Simulation summary

[HSE06-D3(BJ)//r²SCAN+rVV10] α-cristobalite SiO2(101) with 4.9 single silanols per nm², reaction O-Ge(OMe)3* + H2O → O-Ge(OH)(OMe)2* + MeOH (co-reactant's ligand exchange; following O-H* + Ge(OMe)4 → O-Ge(OMe)3* + MeOH; the grafted Ge is bonded to one O of the surface), 1.63 nm² cell: calculated band gap of the thin slab before the reaction step (surface states included) = 7.11 eV, vacuum-aligned highest occupied eigenvalue of the initial slab = -8.27 eV, lowest unoccupied orbital energy of the unreacted slab on the vacuum scale = -1.16 eV, calculated thin-slab band gap including surface states after the reaction and removal of any gaseous product = 6.83 eV, highest occupied level of the slab relative to the vacuum level after the reaction and removal of any gaseous product = -8.01 eV, E_LUMO − E_vac of the slab after reaction, with any gaseous byproduct removed = -1.18 eV